{"formula": "Ga2ZnRh4Mn", "sg": "#123", "xc": "r2SCAN", "net spin moment [Bohr magnetons per atom]": 0.0}
{"formula": "Fe6NiIr", "sg": "Cmmm", "xc": "r2SCAN", "net spin moment [Bohr magnetons per atom]": 2.4}